First-principles data

* Pb2SnNb3O9 (Cmmm), +3.38% shear strain between [100] and [001]: PBEsol+DMFT largest lasting moment of a d shell in the paramagnet 0.190 μB, largest instantaneous moment of a d shell 1.489 μB, mass enhancement of the quasiparticles 1.185
* CrPt4 (P-1, No. 2), -1.2% biaxial strain parallel to (100): PBEsol+DMFT largest lasting moment of a d shell in the paramagnet 2.646 μB, largest instantaneous moment of a d shell 3.172 μB